Compound & Case & Theory & Remark & Log10 of the uptake rate on Ru(0001) over that on SiOCH (250 °C) & Log10 of the uptake rate on Ru(0001) over that on SiOCH (350 °C) \\
\hline
pristine Ru(0001) against a methylated amorphous SiO2 model of SiOCH bearing 2.8 Si-CH3 and 1.4 OH groups per nm² & initial uptake of bis(ethylcyclopentadienyl)ruthenium after the inhibitor methoxytrimethylsilane (100 Pa; a layer with a one-molecule gap in each cell wherever it stays), at 10 Pa precursor & transition-state theory on r²SCAN+rVV10 (no better than guessing on published processes) & this method missed its lab check on sticking probabilities; first steps on ideal surfaces, not a film's selectivity; one patch of a glass that a learned potential made; the slab may have a lower form; this approach missed its lab check on selectivity; uptake on Ru(0001) is rough; uptake on SiOCH may be too high & 17.7 & 14.0 \\